DFT results

* ligand redistribution HfI$_{4}$(g) + In(CH$_{3}$)$_{3}$(g) → Hf(CH$_{3}$)I$_{3}$(g) + In(CH$_{3}$)$_{2}$I(g): transition-state theory with Eckart tunneling on r2SCAN-D4//ωB97X-D3(BJ) (remark: not checked against measurements; overstated, as the saddle lies below the reactants) common logarithm of the high-pressure limiting rate coefficient in cm³ molecule⁻¹ s⁻¹ at 100 °C -14.1, common logarithm of the high-pressure limiting rate coefficient in cm³ molecule⁻¹ s⁻¹ at 200 °C -14.4, common logarithm of the high-pressure limiting rate coefficient in cm³ molecule⁻¹ s⁻¹ at 300 °C -14.5, common logarithm of the high-pressure limiting rate coefficient in cm³ molecule⁻¹ s⁻¹ at 400 °C -14.6
* gas-phase reaction HfCl$_{2}$F$_{2}$ + HF → HfClF$_{3}$ + HCl: transition-state theory with Eckart tunneling on ωB97M-V//ωB97X-D3(BJ) (remark: this method missed its lab check on rates; overstated, as the saddle lies below the reactants) common logarithm of the high-pressure limiting rate coefficient in cm³ molecule⁻¹ s⁻¹ at 100 °C -11.9, common logarithm of the high-pressure limiting rate coefficient in cm³ molecule⁻¹ s⁻¹ at 200 °C -12.2, common logarithm of the high-pressure limiting rate coefficient in cm³ molecule⁻¹ s⁻¹ at 300 °C -12.3, common logarithm of the high-pressure limiting rate coefficient in cm³ molecule⁻¹ s⁻¹ at 400 °C -12.3
* gas-phase abstraction Pt(acac)2 + Cl → Pt(CH$_{3}$C(O)CHC(CH$_{2}$)O)(acac) + HCl, acac: acetylacetonate: transition-state theory with Eckart tunneling on PW6B95-D3(BJ)//ωB97X-D3(BJ) (remark: not checked against measurements) common logarithm of the high-pressure limiting rate coefficient in cm³ molecule⁻¹ s⁻¹ at 100 °C -9.4, common logarithm of the high-pressure limiting rate coefficient in cm³ molecule⁻¹ s⁻¹ at 200 °C -9.5, common logarithm of the high-pressure limiting rate coefficient in cm³ molecule⁻¹ s⁻¹ at 300 °C -9.6, common logarithm of the high-pressure limiting rate coefficient in cm³ molecule⁻¹ s⁻¹ at 400 °C -9.7
* gas-phase oxidative addition of HCl at Rh(hfac)(CO) to form RhH(hfac)Cl(CO), hfac: hexafluoroacetylacetonate: transition-state theory with Eckart tunneling on ωB97M-V//ωB97X-D3(BJ) (remark: this method missed its lab check on rates; in ωB97M-V at 300 °C it's limited by collisions, so only an upper bound; overstated, as the saddle lies below the reactants; may be far slower at low pressure) common logarithm of the high-pressure limiting rate coefficient in cm³ molecule⁻¹ s⁻¹ at 100 °C -9.4, common logarithm of the high-pressure limiting rate coefficient in cm³ molecule⁻¹ s⁻¹ at 200 °C -9.4, common logarithm of the high-pressure limiting rate coefficient in cm³ molecule⁻¹ s⁻¹ at 300 °C -9.3, common logarithm of the high-pressure limiting rate coefficient in cm³ molecule⁻¹ s⁻¹ at 400 °C -9.4